{"compound": "cubic TiPdZn₂ intermetallic", "space_group": "F4̄3m", "system": "substitutional silver on the palladium site, 1 in 8", "method": "PBEsol", "D(E) averaged from about 0.4 eV below to about 0.4 eV above E_F [states/eV per atom]": 0.429}
{"compound": "tetragonal Pd₁₂In₃Sn intermetallic", "space_group": "P4/mmm", "method": "optB88-vdW", "D(E) averaged from about 0.4 eV below to about 0.4 eV above E_F [states/eV per atom]": 0.712}
{"compound": "rhombohedral Y₆VO₁₂ (yttrium vanadium oxide)", "space_group": "R3̄", "system": "neutral interstitial lithium atom, 38-atom cell", "method": "BLYP+U", "D(E) averaged from about 0.4 eV below to about 0.4 eV above E_F [states/eV per atom]": 0.517}
{"compound": "Ta4MoSSe9", "space_group": "Cm", "system": "Bi substituting for Se (site 9 of 9), 1 in 27", "method": "r2SCAN", "D(E) averaged from about 0.4 eV below to about 0.4 eV above E_F [states/eV per atom]": 0.633}
{"compound": "monoclinic Hf₅TiN₅ (hafnium titanium nitride)", "space_group": "C2/m", "system": "neutral nitrogen vacancy (site 3 of 3), 33-atom cell", "method": "PBEsol", "D(E) averaged from about 0.4 eV below to about 0.4 eV above E_F [states/eV per atom]": 0.419}
{"compound": "NbS2", "system": "Bi substituting for Nb in a sheet, 1 in 12", "method": "LDA", "D(E) averaged from about 0.4 eV below to about 0.4 eV above E_F [states/eV per atom]": 0.399}
{"compound": "Sn2Si5C6Ge", "space_group": "P1", "system": "neutral Si-on-Sn antisite (next to 2 C), 28-atom cell", "method": "HSE06", "D(E) averaged from about 0.4 eV below to about 0.4 eV above E_F [states/eV per atom]": 0.089}
{"compound": "PtAu7", "space_group": "Fm-3m", "system": "neutral Au vacancy (next to 10 Au and 2 Pt), 32-atom cell", "method": "r2SCAN", "D(E) averaged from about 0.4 eV below to about 0.4 eV above E_F [states/eV per atom]": 0.283}
{"compound": "cubic HfCoNiGa intermetallic", "space_group": "F4̄3m", "method": "PBEsol", "D(E) averaged from about 0.4 eV below to about 0.4 eV above E_F [states/eV per atom]": 0.797, "spin polarisation of the electronic states near the Fermi level [%]": -1.54, "maximum local spin moment [μ_B]": 0.086}
{"compound": "Pd2 S1 Se1 Te2", "system": "nanosheet", "method": "optB88-vdW", "D(E) averaged from about 0.4 eV below to about 0.4 eV above E_F [states/eV per atom]": 0.442}
{"compound": "hexagonal MnB₂ (manganese boride)", "space_group": "P6/mmm", "system": "substitutional gallium on the manganese site, 1 in 8", "method": "optPBE-vdW", "remark": "not the ground state", "D(E) averaged from about 0.4 eV below to about 0.4 eV above E_F [states/eV per atom]": 0.416, "spin polarisation of the electronic states near the Fermi level [%]": -2.10, "net μ_spin per cell [μ_B]": 12.4, "maximum local spin moment [μ_B]": 2.297}
{"compound": "tetragonal MoIrO₆ (molybdenum iridium oxide)", "space_group": "P4/mnc", "system": "substitutional osmium on the iridium site, 1 in 4", "method": "HSE06", "remark": "doubtful: the cell isn't fully relaxed", "D(E) averaged from about 0.4 eV below to about 0.4 eV above E_F [states/eV per atom]": 0.227}
{"compound": "Ca3PdIn3Ge2", "space_group": "P31m", "method": "PBEsol", "remark": "doubtful: the k-mesh, or the interpolation on it, may be too coarse", "D(E) averaged from about 0.4 eV below to about 0.4 eV above E_F [states/eV per atom]": 0.337}
{"compound": "Hf1 Se3 Te3 Zr2", "system": "nanosheet", "method": "HSE06", "D(E) averaged from about 0.4 eV below to about 0.4 eV above E_F [states/eV per atom]": 0.092}
{"compound": "hexagonal Hf₆PdIn₂ intermetallic", "space_group": "P6̄2m", "system": "neutral interstitial hydrogen atom, 27-atom cell", "method": "r²SCAN+SOC", "D(E) averaged from about 0.4 eV below to about 0.4 eV above E_F [states/eV per atom]": 0.796}
{"compound": "cubic Au₃In₄ intermetallic", "space_group": "I4̄3d", "system": "neutral gold-on-indium antisite defect, 28-atom cell", "method": "PBEsol", "remark": "doubtful", "D(E) averaged from about 0.4 eV below to about 0.4 eV above E_F [states/eV per atom]": 0.291}
{"compound": "La4BiAs2Te", "space_group": "P2/m", "method": "BEEF-vdW", "D(E) averaged from about 0.4 eV below to about 0.4 eV above E_F [states/eV per atom]": 0.397}
{"compound": "Sc4TiAl3", "space_group": "P4/mmm", "system": "neutral Ti-on-Al antisite (site 1 of 3), 32-atom cell", "method": "HSE06", "D(E) averaged from about 0.4 eV below to about 0.4 eV above E_F [states/eV per atom]": 0.437, "spin polarisation of the electronic states near the Fermi level [%]": -18.50, "net μ_spin per cell [μ_B]": 15.24, "maximum local spin moment [μ_B]": 2.038}
{"compound": "LaGe", "space_group": "Pnma", "system": "Ga substituting for Ge, 25% Ga", "method": "r2SCAN", "D(E) averaged from about 0.4 eV below to about 0.4 eV above E_F [states/eV per atom]": 0.775}
{"compound": "cubic RuCoAl intermetallic", "space_group": "F4̄3m", "system": "neutral aluminum vacancy, 24-atom cell", "method": "r2SCAN", "D(E) averaged from about 0.4 eV below to about 0.4 eV above E_F [states/eV per atom]": 0.859, "spin polarisation of the electronic states near the Fermi level [%]": -24.90, "net μ_spin per cell [μ_B]": 22.5, "maximum local spin moment [μ_B]": 1.998}
{"compound": "Rh3Co4", "space_group": "I4/mmm", "system": "Ni substituting for Co (site 2 of 2), 1 in 20", "method": "BEEF-vdW", "D(E) averaged from about 0.4 eV below to about 0.4 eV above E_F [states/eV per atom]": 1.346, "spin polarisation of the electronic states near the Fermi level [%]": -24.01, "net μ_spin per cell [μ_B]": 38.27, "maximum local spin moment [μ_B]": 1.759}
{"compound": "tetragonal Br4 Cs2 I2 Tc1", "space_group": "I4/mmm", "system": "neutral iodine vacancy, 36-atom cell", "method": "r²SCAN+SOC", "remark": "doubtful: a missing or small moment may come from starting with too little spin, or none", "D(E) averaged from about 0.4 eV below to about 0.4 eV above E_F [states/eV per atom]": 0.833}
{"compound": "TiFe4Au", "space_group": "F-43m", "system": "neutral Au vacancy, 24-atom cell", "method": "r2SCAN", "remark": "doubtful", "D(E) averaged from about 0.4 eV below to about 0.4 eV above E_F [states/eV per atom]": 0.653, "spin polarisation of the electronic states near the Fermi level [%]": -56.47, "net μ_spin per cell [μ_B]": 35.21, "maximum local spin moment [μ_B]": 2.721}
{"compound": "monoclinic CoCrP₂ (cobalt chromium phosphide)", "space_group": "P2₁/m", "system": "substitutional iron on the cobalt site, 12.5% Fe", "method": "MS-PBEl", "D(E) averaged from about 0.4 eV below to about 0.4 eV above E_F [states/eV per atom]": 0.643}